First-principles data

At the binary-encounter-Bethe (BEB) theory on G0W0 levels//ωB97X-D3(BJ) level, gaseous GeMe2F (name: fluorodimethylgermanium) (remark: not checked against measurements) shows a total electron-impact ionization cross section at 70 eV of 10.7 Å², a total electron-impact ionization cross section at 100 eV of 10.5 Å², a total electron-impact ionization cross section at 200 eV of 8.42 Å², a total electron-impact ionization cross section at 500 eV of 4.99 Å² and a total electron-impact ionization cross section at 1000 eV of 3.04 Å². At the PBE0-D3(BJ)/SMD//B3LYP-D4 with no outer waters level, the reaction of [Sn(OH)4(H2O)2] with C10H16N2O8 in water to give [Sn(C10H12N2O8)(H2O)2] and 4 H2O (ligand, in any protonation state: ethylenediaminetetraacetate) (remark: not checked against measurements, and ωB97M-V/SMD's mean absolute error on binding constants is 9.3 log units) shows a log10 of the equilibrium constant at 25 °C of 24.2. At the HSE06 ΔSCF on r²SCAN+rVV10 geometries level, a C atom (in CHO2Ru; bonded to H and 2 O) of the adsorbed product of the step O-Ru(C5H5)* + HCOOH → O-Ru(O2CH)* + CpH (earlier: RuCp2 binds at O-H and loses Cp as CpH) on α-cristobalite SiO2(101) with 4.9 single silanols per nm² (coverage 0.61 per nm²) (remark: its lab check passed, but had no case like this; the product may have lower forms; less sure, as electrons probably drifted into a level that the hole pulls down) shows a core-level C 1s binding energy (from the vacuum level of the adsorbate-free surface, calibrated to one measured line) of 294.29 eV. According to RPBE ΔSCF on r²SCAN+rVV10 geometries, a Mo atom (bonded to 5 Cl, and to 2 Si and 2 Ti of the surface) of intact adsorbed MoCl5 on TiSi2(001) (Strukturbericht C54, clean surface) (adsorption density 0.64 nm⁻²) (remark: its lab check passed, but had no case like this; the thin slab distorts; the surface is metastable, as it has a lower form; its calibration, in a metal, may not carry over; at best metastable, as a reacted form is lower; about the mean of a spin-split line; less sure for a transition metal in a compound) has a core-level Mo 3d5/2 binding energy (from the Fermi level, calibrated to one measured line) of 228.10 eV. At the r²SCAN ΔSCF on r²SCAN+rVV10 geometries level, a C atom (bonded to O and Mo; one of 5 alike) of intact adsorbed Mo(CO)6 on hydroxyl-covered wurtzite-type ZnO(0001) bearing 5.6 bridge-bonded OH groups per square nanometer (adsorption density 0.92 nm⁻²) (remark: its lab check passed, but had no case like this; the slab has an unscreened polarization field; the slab's own field lowers the top's lines by roughly 0.2 eV against the substrate's; a bond of the surface opens) shows a core-level C 1s binding energy (from the vacuum level of the adsorbate-free surface, calibrated to one measured line) of 289.75 eV. According to RPBE, Zr substituting for Al at the Σ3 (112)[1-10] symmetric tilt grain boundary in RhAl with the CsCl structure (1 solute atom per 0.87 nm²) (remark: not checked against measurements) has a Rice-Wang change in the work of separation per solute atom (negative if embrittling) (solute at its most stable site on either fracture surface) of -0.05 eV. According to HISS, W on In's site next to a vacancy of Ga in InGaZnO4 (P2/m) (with its cations ordered, on the In site with 6 O neighbours at a mean 2.19 Å, net spin 2 μB at charge +2 and 1 μB at charge +1) (remark: from an extrapolated curve; such barriers missed their lab check, and real ones can be far lower) has a classical capture barrier from the configuration-coordinate curves (electron capture at charge +2) of 0.35 eV and a classical capture barrier from the configuration-coordinate curves (hole capture at charge +1) of 0.00 eV. According to r²SCAN with semicore states, an O atom (bonded to 1 In and 2 Ga at 1.86 to 2.08 Å) in amorphous phase of In-Ga-Zn-O with 2:3:1 cation stoichiometry (melt-quench model no. 3, without defects) (remark: such values missed their lab check; a learned potential made the glass) has a quadrupole coupling C_Q of ¹⁷O of 4.31 MHz. At the G0W0@ωB97X-D3(BJ)//ωB97X-D3(BJ) level, gaseous Al(O2CH)2 (name: bis(formato)aluminium) (remark: not checked against measurements) shows a binding energy of occupied level 13 (counted from the highest, with levels of like energy grouped) of 21.6 eV, a binding energy of occupied level 14 (counted from the highest, with levels of like energy grouped) of 31.3 eV and a binding energy of occupied level 15 (counted from the highest, with levels of like energy grouped) of 34.7 eV. According to RPBE//rev-vdW-DF2, the reaction Cu(P(CH3)3)(acac)* → Cu(P(CH3)3)* + acac* on Al-terminated θ-CuAl2(001) precovered with 15.9 Al per nm² (1.83 nm² cell, acac: acetylacetonate) (remark: the saddle has no imaginary mode on a rigid slab; the top lies below the separated reactants or products) has an energy of the transition state relative to the gas-phase reactant of -1.26 eV. At the LAK ΔSCF on r²SCAN geometries level, a Ti atom (bonded to 3 N at 2.09 to 2.13 Å and 2 O at 2.11 to 2.27 Å; bonded to the added O; in the electrode's outer plane that the polarization points towards) at interstitial O (1.4 Å outside the electrode's outer plane that the polarization points towards) in a stack of orthorhombic Hf0.5Zr0.5O2 sandwiched between two TiN(111) electrodes (remark: atoms' shifts narrowly missed their lab check; one small model of the interface; the stack's own moments are left out) shows a core-level Ti 2p3/2 binding energy (from the Fermi level, calibrated to one measured line) of 454.61 eV and a core-level Ti 2p binding-energy shift (relative to the mean line inside the electrode without the defect) of -0.38 eV. According to r²SCAN+rVV10, Mg/Ti co-substituted wurtzite GaN with cation-site fractions of 8.33% Mg and 8.33% Ti ((0001) film, +2% biaxial strain, Ga40Mg4Ti4N48 SQS cell, homogeneous polarization switching via the h-BN-like structure) has a volume per cation site (at the transition state) of 21.97 Å³, a c/a ratio (at the transition state) of 1.453 and a calculated band gap (at the transition state) of 1.83 eV. According to r²SCAN on HSE06 geometries, a Ti-for-Si substitution paired with a Si antisite on the N site in β-Si3N4 (charge 0, spin 1/2, on the N site with 3 Si at a mean 1.73 Å, about Cs symmetry, nucleus: N with 3 Si at 1.75 to 1.85 Å and 1 Ti at 2.35 Å, 2.35 Å from the atom with the most spin) (remark: in a test radical the isotropic part was over 25% off the all-electron value) has an isotropic ¹⁴N hyperfine coupling a of -1.62 MHz and an axial ¹⁴N hyperfine coupling b (A∥ = a + 2b) of -0.36 MHz. According to r²SCAN, a vacancy on the S sublattice paired with a Cl-for-S substitution in sphalerite (ZnS) (most stable geometry for each charge state) (remark: the pair may not be bound; not checked against measurements) has a relaxation volume (charge +3, Fermi level at the valence band top) of 33.4 Å³, a relaxation volume (charge +3, Fermi level at the conduction band bottom) of 61.5 Å³, a slope of the formation energy with tensile biaxial strain in the (001) plane (charge +3, Fermi level at the valence band top, minimum over orientations) of -135 meV/%, a slope of the formation energy with tensile biaxial strain in the (001) plane (charge +3, Fermi level at the valence band top, maximum over orientations) of -130 meV/%, a slope of the formation energy with tensile strain under uniaxial stress along [110] (charge +3, Fermi level at the valence band top, minimum over orientations) of -71 meV/% and a slope of the formation energy with tensile strain under uniaxial stress along [110] (charge +3, Fermi level at the valence band top, maximum over orientations) of -65 meV/%. At the G0W0@ωB97X-D3(BJ)//ωB97X-D3(BJ) level, gaseous Al(nPr)Cl2 (name: dichloro(propyl)aluminium) (remark: not checked against measurements) shows a binding energy of occupied level 8 (counted from the highest, with levels of like energy grouped) of 13.3 eV, a binding energy of occupied level 9 (counted from the highest, with levels of like energy grouped) of 13.6 eV, a binding energy of occupied level 10 (counted from the highest, with levels of like energy grouped) of 14.4 eV, a binding energy of occupied level 11 (counted from the highest, with levels of like energy grouped) of 14.9 eV, a binding energy of occupied level 12 (counted from the highest, with levels of like energy grouped) of 15.8 eV and a binding energy of occupied level 13 (counted from the highest, with levels of like energy grouped) of 16.3 eV. At the r²SCAN level, interstitial F in MoSi2 (I4/mmm) (another low site, F next to 1 Si and 2 Mo, 1.07 Å from the nearest ideal Si site) shows a Bader charge of F of -0.96 e and a Bader volume of F of 7.8 Å³. According to DD-PBE0 on HSE06 geometries, Mg on In's site next to Sn on In's site in bixbyite In2O3 (Ia-3) (charge +1, spin 1/2, on the In site with 6 O at a mean 2.18 Å and the In site with 6 O at a mean 2.19 Å, about C1 symmetry, nucleus: In with 6 O at 2.13 to 2.27 Å, 4.64 Å from the atom with the most spin) has a quadrupole coupling eQVzz/h of ¹¹⁵In of 89.3 MHz and a net spin on the atom (in its Voronoi cell) of 0.001 electrons. According to rev-vdW-DF2 on r²SCAN+rVV10 geometries, the reaction Ge-O + NH3 → Ge-NH2 + H-O of one molecule with one Ge-O bond in amorphous GeO2 (at one 1.76 Å bond picked as typical, with the attacked Ge bonded to O at 1.76, O at 1.76, O at 1.76 and O at 1.77 Å, and the leaving O to 2 Ge at an angle of 126° to the bond) (remark: barely checked against measurements; a learned potential made the glass; other bonds change too; probably about 0.2 eV too low, to judge by coupled cluster on molecules; the highest of 2 saddles; includes the molecule's move from another atom, where it may react more easily; a higher saddle may lie on the way) has an activation barrier (from the molecule's lowest state beside the bond) of 1.70 eV. At the r²SCAN ΔSCF on HSE06 geometries level, a Zr atom (bonded to 5 O at 1.88 to 2.31 Å; 4.2 Å from the defect's centre; 2.0 Å into the amorphous Hf0.5Zr0.5O2 from the interface) at an O vacancy (charge +2; 5.6 Å into the amorphous Hf0.5Zr0.5O2 from the interface) in a stack of amorphous Hf0.5Zr0.5O2 film on amorphous SiO2 (remark: atoms' shifts narrowly missed their lab check; one small model of the interface; includes a wider rearrangement of the stack) shows a core-level Zr 3d binding-energy shift (relative to the mean line inside the amorphous Hf0.5Zr0.5O2 without the defect) of 0.12 eV. At the PBEsol on rescaled r²SCAN geometries level, F migration by the interstitial mechanism in HfC (Fm-3m) (at rest F takes a site of C and pushes that atom out) (remark: not checked against measurements; reaching this path from the most stable site may cost more) shows a migration barrier for diffusion in three dimensions (without zero-point energy) of 2.91 eV and a migration barrier for diffusion in three dimensions (with zero-point energy from r2SCAN) of 2.93 eV. According to r²SCAN, an In atom (bonded to 6 O; 3.60 Å from the defect) at an O vacancy holding one H (charge +1; as H on metal; the missing O was bonded to 3 In and 1 Ga; nearest metals In at 2.1 Å, In at 2.1 Å, Ga at 2.4 Å, In at 2.6 Å and In at 3.6 Å) in amorphous ternary oxide containing indium and gallium in a mole ratio of 3 to 1 (remark: not checked against measurements; a learned potential made the glass; without the cell's charged background, about 0.2 eV higher per unit of positive charge; with the core hole its sign may differ) has an initial-state In 1s binding-energy shift (relative to its element's mean in the defect-free film) of 0.03 eV and an initial-state In 1s binding-energy shift (relative to the same atom without the defect) of -0.02 eV. At the PBEsol at r²SCAN's lattice level, an interstitial F atom paired with a Be-for-Ga substitution in GaN (defect charge 0, C1 point symmetry) shows a bond length F-N (at the defect) of 1.541 Å and a bond length Be-F (at the defect) of 1.625 Å. According to ωB97M-V//r²SCAN+rVV10, the ligand transfer F* + AlH(CH3)2 → H* + AlF(CH3)2, which hands H to a top La atom (originally bonded to 9 F) on LaF3 (0001) (cell area 1.33 nm²) (remark: not checked against measurements) has an adsorption energy before reaction (negative if bound) of -1.77 eV. At the RPBE on r²SCAN geometries level, Cd in solid solution in ZrC (No. 225) (Δμ_i ≤ 0 and vacancy E_f ≥ 0 as the only bounds on the rich limits, no limits from other compounds) (remark: the same calculation in r2SCAN missed its lab check; this route is in doubt) shows an equilibrium activation energy of diffusion by Zr vacancies, from its most stable site (Zr-rich) of 9.94 eV and an equilibrium activation energy of diffusion by Zr vacancies, from its most stable site (C-rich) of 7.41 eV.